First-principles data

We ran hybrid DFT (HSE06) on N on Si's site with added H near the interface of Si3N4 on Si(001) (2.1 Å into the Si from interface 1) (remark: one site in one model; includes a wider rearrangement of the stack; not checked against measurements) and found that its hydrogen binding energy at ε$_F$ = ε$_{VBM}$(Si), taking interstitial H at a depth of 8.5 Å in Si as the reference (positive when binding is favourable) is 1.41 eV, its energy released on capture of an interstitial H atom from 8.5 Å inside the Si with the Fermi level midway between the VBM and CBM of Si is 2.53 eV and its binding energy with respect to the hydrogen interstitial 8.5 Å deep in the silicon (positive when bound) for a Fermi level at the silicon conduction band edge is 2.36 eV.